LaYMgO4 (space group P4/nmm); r²SCAN; formation enthalpy: -3.44 eV/atom
Cs₂TeO₃ (space group #147); PBE; formation enthalpy: -1.48 eV/atom
K₃Bi₅O₁₂ (space group #6); r²SCAN; formation enthalpy: -1.26 eV/atom
Ca₂LaTl (space group #82); r²SCAN+rVV10; formation enthalpy: -0.31 eV/atom